1. Si: the Si(001) surface with 1 Cl and 2 Ge added, structure 4edf49: PBEsol ΔE vs. initial structure -1.49 eV
2. defect complex in monoclinic HfO2 obtained by removing 2 O and introducing 1 C and 2 N (structure 717642): PBEsol ΔE vs. initial structure -4.13 eV